Computed values

compound & space group & case & functional & remark & result \\
\hline
PbSrTi2O6 (lead strontium titanium oxide) & P4/mmm & external pressure of 10 GPa & revTPSS & - & orientationally averaged effective hole mass (harmonic average) 0.469 m_e \\
ZnHgSeTe & R3m & - & PBE & - & ΔH_f -0.32 eV per atom \\
In2TeS & Fmmm & (001)-plane biaxial strain: +1.6% & r²SCAN & - & theoretical smallest valence-to-conduction band gap at the same k-point 0.219 eV \\
lead metastannate (PbSnO3) & P4mm & - & PBE & doubtful: it includes the strain energy of another functional's geometry & ΔH_f -1.30 eV per atom \\